## HfB2O5 [Pbcn]
r2SCAN results
magnetization M: 0.0 μB/atom

## VC [P4/mmm]
r2SCAN results
ΔE_f: -0.4 eV atom⁻¹
lab value: VC (Fm-3m): formation enthalpy = -100.9 kJ/mol (298 K)

## BaLuHO2 [P31]
HSEsol results
calculated minimum direct band gap: 4.82 eV
density: 7.48 g/cm^3
E_hull (compound itself excluded from the hull): 38 meV per atom

## 2H-VS2 [P63/mmc]
r²SCAN+rVV10 results
sliding energy barrier: 1.49 meV/Å²
interlayer sliding barrier (at the harder gap if there are two): 1.49 meV/Å²

## GdRu15RhGe15 [R3]
r2SCAN results
remark: the magnetic order is undecided
magnetization M: 0.2 μB/atom

## La4ZnTe3 [Pm-3m], (1 0 0) slab
RPBE results
remark: on the La2ZnTe side of (100), next to La and Zn
E_a(N2(g) dissociative adsorption, RPBE): 0.31 eV
RPBE activation energy for N2* dissociation: 0.67 eV
E_ads(dissociated N2, adjacent fragments, RPBE): -1.82 eV

## Cd2Zn2PSeSBr [P2221]
DD-r²SCANH with spin-orbit coupling results
DD-r²SCANH E_g(min. direct) − E_g(fundamental): 0.00 eV

## Rb2PdGeO4 [P-1]
r2SCAN results
ΔE_f: -1.5 eV atom⁻¹

## Be4Al2O7 [C2221]
r2SCAN results
cell volume per atom: 8 Å³ per atom

## skutterudite Sn3Ir2S3
HSE06 results
calculated minimum direct band gap: 1.37 eV

## CsScO(CN2) [P4/nmm], (0 0 1) slab
r²SCAN+rVV10 results
E_vac − E_VBM: 2.9 eV

## Rb5Ca2Y2TaO10 [C2/m]
r²SCAN+U ΔSCF, scaled to measurement results
est. first 4f-to-5d transition energy of Ce(III) in absorption: 2.28 eV

## Pt3Ga2Si4 [Imm2], (0 1 0) slab
r2SCAN results
surface energy γ: 1.2 J m⁻²

## BaCaSn [P4/nmm], (0 0 1) slab
r2SCAN results
E_vac − E_VBM: 2.2 eV

## Hf2TaSi2 [P4/mbm], (2 1 1) slab
r2SCAN results
surface energy γ: 2.3 J m⁻²

## Ni2GaSi3 [Pn-3m]
r2SCAN results
rigidity modulus: 73 GPa
elastic modulus: 190 GPa

## ordered Hg1.5Cd0.5InO5B [Pbam], (2 0 1) slab
r2SCAN results
surface energy γ: 0.7 J m⁻²

## Ti2TcFe [R-3m], (11-23) slab
r2SCAN results
work function φ: 3.9 eV

## Mg3MoO6 [R3]
r²SCAN, at 0 K, by one route results
spontaneous polarization P_s: 82.0 μC/cm²

## Na2Zn3Sn2S8 [P-4]
r2SCAN results
incompressibility: 44 GPa

## Mn2FeRh4Sn [Pmmn]
r2SCAN results
largest local moment: 4.00 μB
saturation magnetization: 1.40 T
magnitude of the spin polarisation of the Fermi-level density of states: 100 %
energetic preference for ferromagnetism over the lowest-lying alternative ordering: 59 meV per magnetic atom

## Mg3Ti4ReN8 [R-3m]
r2SCAN results
rigidity modulus: 182 GPa
elastic modulus: 438 GPa

## RhIr3Si2 [P-4m2], (1 1 3) slab
r2SCAN results
surface energy γ: 2.2 J m⁻²

## Sc2HfC2Bi2 [R-3m]
r²SCAN+rVV10 results
ΔE_f: -0.7 eV atom⁻¹

## SrZnBeO3 [Cc]
r2SCAN results
cell volume per atom: 12 Å³ per atom

## Ga4SnS7 [Pc]
r2SCAN results
ΔE_f: -0.8 eV atom⁻¹

## ReOs2Ir [Cmcm]
r2SCAN results
ΔE_f: -0.2 eV atom⁻¹

## W42Tc6Si11 [P4mm]
r2SCAN results
magnetization M: 0.0 μB/atom

## wurtzite BeTe [P63mc], interstitial H
the study of a defect (r²SCAN+rVV10, against HSE06's band edges) results
energy of formation of the defect with the Fermi energy at the gap centre, in the growth limit that favours it: 1.61 eV

## Sr2Nb5O9 [P4/mmm]
r2SCAN results
rigidity modulus: 109 GPa
elastic modulus: 277 GPa

## Gd2Hf2O7 [Fd-3m], (331) surface
r2SCAN results
surface energy γ: 1.3 J m⁻²

## Li3CuMgBeAl4Se2S8 [P1]
DD-r²SCANH with spin-orbit coupling results
DD-r²SCANH E_g(min. direct) − E_g(fundamental): 0.00 eV